DFT results

RPBE predicts that Mn at the Σ17 (530)[001] symmetric tilt grain boundary in bcc Mo (one solute atom per 0.87 nm²) (remark: the same calculation in r2SCAN missed its lab check) has a segregation energy from a substitutional site in bulk Mo (negative if bound) (most stable site) of -0.51 eV.